Simulation summary

r2SCAN predicts that CaCdZnTe2Se [C2, monoclinic] has a lowest Γ-point phonon frequency excluding acoustic modes (imaginary reported as negative) of 27.51 cm^-1, an average ε∞ of 5.976 and a direction-averaged n(0) of 2.445.
r2SCAN predicts that BiInF6 [R-3, rhombohedral] has a lowest Γ-point phonon frequency excluding acoustic modes (imaginary reported as negative) of 88.11 cm^-1, an average ε∞ of 2.491, a direction-averaged n(0) of 1.578 and a birefringence Δn (ne − no) of 0.031.
MACE-MPA-0 (machine-learned potential) gives TiVSi [P4/nmm] (+1% uniaxial strain along [100]) a lowest Γ-point phonon frequency excluding acoustic modes (imaginary reported as negative) of 152.8 cm^-1.
rVV10 predicts that Ti4MoS5Se5 [P3m1, trigonal] has a lowest Γ-point phonon frequency excluding acoustic modes (imaginary reported as negative) of 17.21 cm^-1.